DFT results

## a regular Si-Si bond with added N near the interface of SiO2 on Si0.75Ge0.25(001) strained to Si, 1.6 Å into the Si0.75Ge0.25 from interface 1
TASK results
remark: one site in one model; the defect moves or rebonds away from this site; its rebonding leaves an atom further out short of a bond; the same calculation in HSE06 missed its lab check
transition level above valence band of Si0.75Ge0.25 (+1/-1): 0.44 eV